First-principles data

Calculations on Y4Si5Ge in C2/m, monoclinic (+1% uniaxial strain along [001]) with DFT-PBEsol yield a density of states within about 0.2 eV of the Fermi level of 0.274 states/eV per atom, an energy relative to the unstrained cell of 0.819 meV/atom and a uniaxial stress, positive in tension of 1.281 GPa.
With mBEEF, we obtain for Ru5RhPt2 in P3m1, trigonal a density of states within about 0.2 eV of the Fermi level of 0.996 states/eV per atom.